When orthorhombic GaSi2P in Pmm2, orthorhombic is calculated with DFT (r2SCAN), the mean atomic volume is 20.2 Å³ per atom.
We ran hybrid DFT (HSE06) on MgB2C2 in P-3m1 and found that its calculated band gap is 3.01 eV.
When hexagonal MgHg3In2 in P-6m2, hexagonal is calculated with DFT (r2SCAN), the formation enthalpy is -0.04 eV/atom.
We ran DFT-PBE on perovskite BaHfS3 and found that its formation enthalpy is -1.86 eV/atom.
When monoclinic Co2(AsO4)Cl in P2_1/m, monoclinic is calculated with DFT (r2SCAN), the net magnetization is 0.00 Bohr magnetons per atom.
When Mg2ZnNi3O6 in C2/m (double counting: following, kelvin: 600) is calculated with PBEsol+DMFT at 600 K, paramagnetic, the E_g (DMFT, paramagnetic) is 4.4 eV, the largest persistent on-site moment along one axis in the paramagnetic DMFT solution is 1.9 μB and the highest DMFT-calculated instantaneous local moment along the quantization axis is 1.91 μB.
When orthorhombic SrLu2O4 in Cmcm, orthorhombic is calculated with r²SCAN+U, the formation enthalpy is -3.69 eV/atom.
When full-Heusler Ni2NbGa is calculated with DFT-PBE, the bulk elastic modulus is 184 GPa.